Computed values

Ag3Ga4 (space group Amm2) was studied in PET-MAD-S 1.6 (machine-learned potential), where its lowest optical phonon at the zone centre (negative if imaginary) equals -32.84 cm⁻¹.

MnS (space group P4/nmm) (at 2 GPa) was studied in DFT-LDA, where its density of states within about 0.2 eV of the Fermi level equals 0.829 states/eV per atom, its mean Fermi velocity equals 2.533 10⁵ m/s, its spin polarisation near the Fermi level equals -23.51 % and its largest spin moment on one atom equals 1.108 μB. In experiments on MnS (α, Fm-3m) at ambient pressure, the ordered moment is 5 μB (for Mn, low temperature, neutron diffraction).

BaB6 (space group Pm-3m) was studied in PET-MAD-S 1.6 (machine-learned potential), where its lowest optical phonon at the zone centre (negative if imaginary) equals 196.8 cm⁻¹.

Within GGA-PBE, WMoN2 (space group Pmm2) (+3% biaxial strain in the (010) plane) is found to have a density of states at the Fermi level of 0.570 states/eV per atom, a mean Fermi velocity of 4.929 10⁵ m/s, an energy relative to the unstrained cell of 33.98 meV/atom and a mean in-plane stress, positive in tension of 16.96 GPa.